First-principles data

According to DFT-PBEsol, PtPdSi (P4/nmm) has a c$_{33}$ of 374.6 GPa, a c$_{44}$ of 39.65 GPa, a Poisson's ratio ν$_{H}$ in the Hill approximation of 0.364, an aggregate compressional wave velocity V$_{P}$ of 4.781 km s⁻¹, an aggregate shear-wave velocity V$_{S}$ of 2.209 km s⁻¹ and a Θ$_{D}$ (elastic) of 302.0 K.
At the DFT-PBEsol level, CoFeSrSi$_{2}$ (I$\bar{4}$m2) shows a c$_{33}$ of 93.15 GPa, a c$_{44}$ of 79.73 GPa, a Poisson's ratio ν$_{H}$ in the Hill approximation of 0.181, an aggregate compressional wave velocity V$_{P}$ of 5.801 km s⁻¹, an aggregate shear-wave velocity V$_{S}$ of 3.619 km s⁻¹ and a Θ$_{D}$ (elastic) of 470.5 K.
At the DFT-PBEsol level, W$_{3}$VCN$_{3}$ (P3m1) shows a c$_{33}$ of 787.6 GPa, a c$_{44}$ of 170.1 GPa, a Poisson's ratio ν$_{H}$ in the Hill approximation of 0.266, an aggregate compressional wave velocity V$_{P}$ of 6.920 km s⁻¹, an aggregate shear-wave velocity V$_{S}$ of 3.908 km s⁻¹ and a Θ$_{D}$ (elastic) of 605.8 K.
According to DFT-PBEsol, RhGaO4 (I41md) has a c$_{33}$ of 436.5 GPa, a c$_{44}$ of 100.1 GPa, a Poisson's ratio ν$_{H}$ in the Hill approximation of 0.332, an aggregate compressional wave velocity V$_{P}$ of 7.278 km s⁻¹, an aggregate shear-wave velocity V$_{S}$ of 3.652 km s⁻¹ and a Θ$_{D}$ (elastic) of 563.1 K.